When K2Cu3Ge5O14 (P-1) is calculated with r2SCAN shifted to the HSE06 gap, the n(589 nm) at 18° from the b axis is 1.70, the refractive index at 589 nm for light polarized at 37° to a is 1.81 and the refractive index at 589 nm at 43° to the c axis is 1.83.
We ran r2SCAN shifted to the HSE06 gap on La2Bi2Ti3O12 (Fmm2) and found that its index of refraction for a-polarized light (589 nm) is 2.35, its n (E ∥ b, λ = 589 nm) is 2.35 and its refractive index at 589 nm for light polarized along c is 2.37.
We ran r2SCAN shifted to the HSE06 gap on Ba3W2O9 (R-3m) and found that its real part of the refractive index at 589 nm with the electric field perpendicular to c is 2.24 and its refractive index at 589 nm for light polarized along c is 2.12.
We ran r2SCAN shifted to the HSE06 gap on CsRbPbF6 (P312) and found that its real part of the refractive index at 589 nm with the electric field perpendicular to c is 1.44 and its refractive index at 589 nm for light polarized along c is 1.43.
When C6H12CaCoO12 (C2/c) is calculated with r2SCAN+U+rVV10 shifted to the HSE06 gap, the refractive index at 589 nm for light polarized at 3° to a is 1.53, the n (E ∥ b, λ = 589 nm) is 1.65 and the n (λ = 589 nm, E nearly ⊥ ab) is 1.71.
We ran r2SCAN+rVV10 shifted to the HSE06 gap on Rb2PuHCl6 (P-1) and found that its refractive index at 589 nm at 35° to the c axis is 1.62, its refractive index at 589 nm for light polarized at 58° to a is 1.64 and its refractive index at 589 nm for light polarized at 37° to a is 1.67.
We ran r2SCAN shifted to the HSE06 gap on CsCrTe2O8 (P-3) and found that its real part of the refractive index at 589 nm with the electric field perpendicular to c is 1.83 and its refractive index at 589 nm for light polarized along c is 1.78.
We ran r2SCAN+rVV10 shifted to the HSE06 gap on BaIn2Se4 (Fddd) and found that its index of refraction for a-polarized light (589 nm) is 2.76, its n (E ∥ b, λ = 589 nm) is 2.56 and its refractive index at 589 nm for light polarized along c is 2.53.
When HgCo(CO3)2 (R-3) is calculated with r2SCAN+U shifted to the HSE06 gap, the real part of the refractive index at 589 nm with the electric field perpendicular to c is 2.00 and the refractive index at 589 nm for light polarized along c is 1.76.
When YZn3As3 (Ama2) is calculated with r2SCAN shifted to the HSE06 gap, the index of refraction for a-polarized light (589 nm) is 4.92, the n (E ∥ b, λ = 589 nm) is 4.38 and the refractive index at 589 nm for light polarized along c is 4.36.
We ran r2SCAN shifted to the HSE06 gap on NaAlSbH (R-3m) and found that its real part of the refractive index at 589 nm with the electric field perpendicular to c is 3.16 and its refractive index at 589 nm for light polarized along c is 2.49.
When C26H20N2S6 (P-1) is calculated with r2SCAN+rVV10 shifted to the HSE06 gap, the refractive index at 589 nm at 29° to the c axis is 1.73, the n(589 nm) at 28° from the b axis is 1.50 and the refractive index at 589 nm for light polarized at 24° to a is 2.44.
We ran r2SCAN+rVV10 shifted to the HSE06 gap on CsRb3Np2S6 (C2/m) and found that its refractive index at 589 nm at 19° to the c axis is 2.13, its n(589 nm) at 10° from the b axis is 2.29 and its refractive index at 589 nm for light polarized at 34° to a is 2.43.
We ran r2SCAN shifted to the HSE06 gap with spin–orbit coupling on ZnAt2 (P42/nmc) and found that its real part of the refractive index at 589 nm with the electric field perpendicular to c is 2.66 and its refractive index at 589 nm for light polarized along c is 2.67.
When YAuTe2 (Cm) is calculated with r2SCAN+rVV10 shifted to the HSE06 gap, the n (E ∥ b, λ = 589 nm) is 3.50, the refractive index at 589 nm for light polarized at 8° to a is 3.80 and the n (λ = 589 nm, E nearly ⊥ ab) is 3.99.
When Ag2CdSiTe3Se (Cm) is calculated with r2SCAN+rVV10 shifted to the HSE06 gap, the refractive index at 589 nm for light polarized at 5° to a is 3.14, the n (E ∥ b, λ = 589 nm) is 3.30 and the n (λ = 589 nm, E nearly ⊥ ab) is 3.41.
We ran r2SCAN shifted to the HSE06 gap on CaMg2N2 (P-3m1) and found that its real part of the refractive index at 589 nm with the electric field perpendicular to c is 2.27 and its refractive index at 589 nm for light polarized along c is 2.37.
We ran r2SCAN+rVV10 shifted to the HSE06 gap on YAgSn2Se4 (P2/m) and found that its refractive index at 589 nm for light polarized at 9° to a is 4.63, its n (λ = 589 nm, E nearly ⊥ ab) is 4.96 and its n (E ∥ b, λ = 589 nm) is 5.04.
We ran r2SCAN shifted to the HSE06 gap on Cu3TaSe3S (R3m) and found that its real part of the refractive index at 589 nm with the electric field perpendicular to c is 2.80 and its refractive index at 589 nm for light polarized along c is 2.76.
When RbK2UBr6 (R3) is calculated with r2SCAN+U shifted to the HSE06 gap, the real part of the refractive index at 589 nm with the electric field perpendicular to c is 1.71 and the refractive index at 589 nm for light polarized along c is 1.70.
When SrCoIO6 (P312) is calculated with r2SCAN shifted to the HSE06 gap, the real part of the refractive index at 589 nm with the electric field perpendicular to c is 2.01 and the refractive index at 589 nm for light polarized along c is 1.85.
We ran r2SCAN+rVV10 shifted to the HSE06 gap on RaBrF (P4/nmm) and found that its real part of the refractive index at 589 nm with the electric field perpendicular to c is 1.80 and its refractive index at 589 nm for light polarized along c is 1.79.
When Sr2CuAgP2 (P-6m2) is calculated with r2SCAN shifted to the HSE06 gap, the real part of the refractive index at 589 nm with the electric field perpendicular to c is 4.16 and the refractive index at 589 nm for light polarized along c is 3.39.
We ran r2SCAN+U shifted to the HSE06 gap on NaTlUBr6 (P-31c) and found that its real part of the refractive index at 589 nm with the electric field perpendicular to c is 1.87 and its refractive index at 589 nm for light polarized along c is 1.88.